HSE06 run on Mg3Cd3S5Te [Cm], neutral S vacancy (site 5 of 5), 36-atom cell finished: calculated widest gap in the density of states around E_F = 2.454 eV, calculated energy gap between occupied and unoccupied states = 2.454 eV
LDA run on monoclinic Al2Ga3InN6(100) surface [No. 5], 14.4-Å-thick slab (remark: doubtful: it includes the strain energy of another functional's geometry) finished: γ_surf = 2.22 J/m^2